First-principles data

DFT-HSE06 predicts that AlPdTi (space group P-62m, hexagonal) has an enthalpy of formation of -0.7 eV per atom. DFT (LDA) predicts that Cd4SeTe4Zn (space group Imm2, orthorhombic) (remark: doubtful: it includes the strain energy of another functional's geometry) has an enthalpy of formation of -0.4 eV per atom. DFT-PBEsol predicts that AlGaTe3 (space group Cc, monoclinic) has an enthalpy of formation of -0.3 eV per atom. DFT-HSE06 predicts that AgAuRb2S2 (space group P-6m2, hexagonal) has an enthalpy of formation of -0.7 eV per atom.